First-principles data

Formula & Symmetry & System & Functional & Remark & Result \\
\hline
Ti3Si2 & P4/mbm & (211) surface & RPBE & on (211), next to Si and Ti & activation barrier Ea for N2(ads) dissociation calculated with the RPBE functional 0.21 eV; RPBE energy of N2 fragments coadsorbed on neighboring sites -3.68 eV \\
Rb4AuI3 & Cmmm & - & r2SCAN+rVV10 & - & shear modulus 6 GPa; elastic modulus (E) 15 GPa \\
HfNbO4 & C2/m & - & r2SCAN & - & atomic volume 12.2 Å3/atom \\
Mg5Zn2 & Ibam & interstitial H (H_{i}) & r2SCAN & - & net spin moment change of the simulation cell after inserting one hydrogen atom 0.00 μB \\
CdSc2O4 & Fd-3m & - & r2SCAN+rVV10 & - & density 4.90 g/cc; energy above the convex hull of competing phases 11 meV per atom; cohesive energy 6.18 eV atom⁻¹ \\
Ca3MoO6 & P21/c & - & r2SCAN & - & atomic volume 12.8 Å3/atom \\
Ca2Sn2O5Cl2 & I4/mmm & - & r2SCAN+rVV10 & - & atomic volume 16.5 Å3/atom \\
Hf5CN4 & R-3m & interstitial B (B_{i}) & r2SCAN & - & net spin moment change of the simulation cell after inserting one boron atom 0.00 μB \\